First-principles data

formula; system; functional; remark; Arrhenius activation energy of the reaction from the adsorbed state at 250 °C [eV]; log10(ν / s⁻¹) of the reaction out of the adsorbed state at 250 °C; log10 of the first-order rate constant for reaction of the adsorbed species, in s⁻¹, at 250 °C; log10 of the probability of reaction per gas-surface collision at 250 °C
wurtzite CoO(0001) with 5.7 bridging OH per nm² (a model of cobalt's native oxide); "reaction O-H* + Ru(tmm)(CO)3 → O-Ru(CO)3(tmm·H)* (Ru(tmm)(CO)3 = tricarbonyl(trimethylenemethane)ruthenium) at a full inhibitor layer of 3-hexyne (bound by hexyne + H* → C6H11*; 2.8 per nm²), 1.40 nm² cell, gas at 10 Pa"; transition-state theory on r2SCAN+rVV10; "not checked against measurements; from a constrained structure, not a true saddle; with estimated vibrations"; 3.37; 12.9; -19.5; -34.3